Simulation summary

formula, symmetry, case, method, result
trigonal Sb2SrZn2 (11-20) surface, P-3m1, 9.0 Å thin film, PBEsol, mean nearest-neighbour (NN) spacing 2.769 Å; slab thickness between the outermost nuclei 7.164 Å; shortest interatomic distance 2.622 Å
orthorhombic Ga2LaNi (100) surface, Cmmm, 6.4 Å thin film, PBE, mean nearest-neighbour (NN) spacing 2.602 Å; slab thickness between the outermost nuclei 4.493 Å; shortest interatomic distance 2.363 Å
hexagonal NbReSi (10-10) surface, P-62m, 11.9 Å thin film, PBE, mean nearest-neighbour (NN) spacing 2.525 Å; slab thickness between the outermost nuclei 10.29 Å; shortest interatomic distance 2.367 Å
orthorhombic ordered PtGe0.5Si0.5 (100) surface, Pmn2_1, 7.3 Å thin film, PBE, mean nearest-neighbour (NN) spacing 2.421 Å; slab thickness between the outermost nuclei 5.888 Å; shortest interatomic distance 2.358 Å
AlCu, -, "thin (10-10)-oriented layer, thickness ≈ 7 Å, indexed as {211} in the underlying cubic cell, Ni substituted for the outermost Cu", PBEsol, mean nearest-neighbour (NN) spacing 2.406 Å; geometric thickness (center to center of the outermost atoms) 5.183 Å; substituent–host nearest-neighbor distance in the film 2.322 Å
PdAl2, Fm-3m, "(311) surface, 7.1 Å film", r2SCAN, mean nearest-neighbour (NN) spacing 2.485 Å; slab thickness between the outermost nuclei 5.922 Å; shortest interatomic distance 2.466 Å
tetragonal CoIn2Ni (110) surface, P4/mmm, 6.5 Å thin film, LDA, mean nearest-neighbour (NN) spacing 2.590 Å; slab thickness between the outermost nuclei 4.637 Å; shortest interatomic distance 2.520 Å
rhombohedral C3Si5 (11-20) surface, R3m, 7.9 Å thin film, PBE, mean nearest-neighbour (NN) spacing 1.854 Å; slab thickness between the outermost nuclei 7.902 Å; shortest interatomic distance 1.373 Å
Hg2AsI, R3m, "(11-20) surface, 8.9 Å film", LDA, mean nearest-neighbour (NN) spacing 2.567 Å; slab thickness between the outermost nuclei 7.349 Å; shortest interatomic distance 2.460 Å
zincite (zinc oxide), -, "(10-10) surface plane, 8.5 Å thin film", PBE, mean nearest-neighbour (NN) spacing 1.925 Å; slab thickness between the outermost nuclei 6.633 Å; shortest interatomic distance 1.867 Å
rhombohedral CrCsS2 (11-20) surface, R-3m, 3.7 Å thin film, r2SCAN, mean nearest-neighbour (NN) spacing 2.614 Å; slab thickness between the outermost nuclei 3.074 Å; shortest interatomic distance 2.298 Å
MnP-type vanadium arsenide (001) surface, -, 12.5 Å thin film, PBE, mean nearest-neighbour (NN) spacing 2.449 Å; slab thickness between the outermost nuclei 11.97 Å; shortest interatomic distance 2.414 Å
orthorhombic PdSn (100) surface, Pnma, 9.1 Å thin film, r2SCAN, mean nearest-neighbour (NN) spacing 2.678 Å; slab thickness between the outermost nuclei 8.321 Å; shortest interatomic distance 2.631 Å
tetragonal ordered In0.5Ga0.5Bi (001) surface, P-4m2, 9.6 Å thin film, PBEsol, mean nearest-neighbour (NN) spacing 2.976 Å; slab thickness between the outermost nuclei 8.314 Å; shortest interatomic distance 2.949 Å
orthorhombic ZrO2 (zirconium dioxide), Pnma, "(001) surface plane, 19.4 Å thin film", PBEsol, mean nearest-neighbour (NN) spacing 1.991 Å; slab thickness between the outermost nuclei 17.84 Å; shortest interatomic distance 1.938 Å
tetragonal CMoTi (100) surface, I-4m2, 6.3 Å thin film, r2SCAN, mean nearest-neighbour (NN) spacing 2.031 Å; slab thickness between the outermost nuclei 4.542 Å; shortest interatomic distance 1.957 Å
monteponite (cadmium oxide), -, "(110) surface plane, 6.7 Å thin film", PBEsol, mean nearest-neighbour (NN) spacing 2.251 Å; slab thickness between the outermost nuclei 4.833 Å; shortest interatomic distance 2.242 Å
tetragonal copper mercury iodide (101) surface, -, 10.8 Å thin film, r2SCAN, mean nearest-neighbour (NN) spacing 2.579 Å; slab thickness between the outermost nuclei 9.998 Å; shortest interatomic distance 2.513 Å
tetragonal Ca2Sb (100) surface, I4/mmm, 7.1 Å thin film, PBEsol, mean nearest-neighbour (NN) spacing 3.167 Å; slab thickness between the outermost nuclei 5.842 Å; shortest interatomic distance 3.031 Å
AgAu5, -, "thin (100)-oriented layer, thickness ≈ 14 Å, indexed as {111} in the underlying cubic cell, Pd substituted for the outermost Au", PBE, mean nearest-neighbour (NN) spacing 2.846 Å; geometric thickness (center to center of the outermost atoms) 11.66 Å; substituent–host nearest-neighbor distance in the film 2.808 Å
GeSiC, C2/m, "(010) surface, 6.9 Å film", PBE, mean nearest-neighbour (NN) spacing 1.786 Å; slab thickness between the outermost nuclei 5.243 Å; shortest interatomic distance 1.376 Å
thortveitite-type magnesium pyroarsenate (110) surface, C2/m, 5.1 Å thin film, PBEsol, mean nearest-neighbour (NN) spacing 1.757 Å; slab thickness between the outermost nuclei 4.267 Å; shortest interatomic distance 1.687 Å
ZnSe (zinc selenide), -, "thin (110)-oriented layer, thickness ~8 Å, Te replacing the outermost Se atoms", PBEsol, mean nearest-neighbour (NN) spacing 2.433 Å; geometric thickness (center to center of the outermost atoms) 6.896 Å; substituent–host nearest-neighbor distance in the film 2.534 Å
cubic ordered Nb0.5Ta0.5Mo (110) surface, Fm-3m, 4.5 Å thin film, PBEsol, mean nearest-neighbour (NN) spacing 2.631 Å; slab thickness between the outermost nuclei 2.158 Å; shortest interatomic distance 2.630 Å